NiCo₄Mn₄ [P3̄m1], (101̄2)-oriented surface by DFT-r2SCAN → surface formation energy 1.84 J/m^2
Ga₈PdMn₂ [P4/mmm], (101)-oriented surface by DFT-r2SCAN → surface formation energy 1.14 J/m^2
ZnZrN2 [P63mc], (11-20) surface by DFT-r2SCAN → surface formation energy 1.61 J/m^2
Zn₃MgSe₄ [P4̄3m], (331)-oriented surface by DFT-r2SCAN → surface formation energy 0.59 J/m^2
denningite-type MnTe₂O₅, (100)-oriented surface by r2SCAN+U → surface formation energy 0.57 J/m^2
ramsdellite manganese(IV) oxide, (100)-oriented surface by r2SCAN+U → surface formation energy 0.93 J/m^2
ruthenium tetraboride [P4₂/nmc], (001)-oriented surface by DFT-r2SCAN → surface formation energy 1.95 J/m^2
Sr2RuO5 [Pnma], (010) surface by DFT-r2SCAN (remark: may be polar) → surface formation energy 0.73 J/m^2
Mn₈Ca₅Sr₃O₂₄ [Pmc2₁], (100)-oriented surface by DFT-r2SCAN (remark: may be polar) → surface formation energy 1.30 J/m^2
RhMn₂O₆ [P4₂/mnm], (100)-oriented surface by DFT-r2SCAN → surface formation energy 1.61 J/m^2
Ni₄Co₃Ge [R3̄m], (213̄1)-oriented surface by DFT-r2SCAN → surface formation energy 2.14 J/m^2
Tc₂MoB₂ [C2/m], (312̄)-oriented surface by DFT-PBEsol → surface formation energy 2.95 J/m^2
NbBa₃O₆ [P1], (101)-oriented surface by DFT-r2SCAN (remark: may be polar) → surface formation energy 0.68 J/m^2
AlPtHfLi [F4̄3m], (331)-oriented surface by DFT-r2SCAN (remark: may be polar) → surface formation energy 1.92 J/m^2
Hf2Ti2C3 [C2/m], (201) surface by DFT-r2SCAN → surface formation energy 2.34 J/m^2
Fe₆Mn [P6̄m2], (112̄2)-oriented surface by DFT-r2SCAN → surface formation energy 2.06 J/m^2